low-density amorphous InGaZnO4 (5.24 g/cm³), O atom (bonded to 2 In and 1 Ga at 1.82 to 2.44 Å), pristine, quenched model 4 by r²SCAN with semicore states (remark: such values missed their lab check; a learned potential made the glass) => nuclear quadrupole coupling constant C_Q of ¹⁷O 5.98 MHz